4H-SiC [P63mc], As on Si's site next to B on C's site, 4H polytype, charge +1, spin 1/2, on the quasi-cubic site of C and the quasi-cubic site of Si, about C1 symmetry, nucleus: C with 4 Si at 1.89 to 1.91 Å, 3.07 Å from the atom with the most spin, mean of 2 alike by r2SCAN on HSE06 geometries (remark: probably depends on the cell's size; in a test radical the isotropic part was over 25% off the all-electron value) → ¹³C isotropic hyperfine parameter a_iso 19.3 MHz, dipolar ¹³C hyperfine coupling constant T (A∥ = a_iso + 2T) 10.2 MHz
cubic C [Fd-3m], (B(C) + Al(C)) complex, charge +1, spin 1/2, about Cs symmetry, nucleus: C with 4 C at 1.50 to 1.55 Å, 1.5 Å from the atom with the most spin by PBEsol on HSE06 geometries (remark: probably depends on the cell's size) → ¹³C isotropic hyperfine parameter a_iso -4.59 MHz, dipolar ¹³C hyperfine coupling constant T (A∥ = a_iso + 2T) 2.05 MHz, net spin within the atom's Voronoi cell 0.012 electrons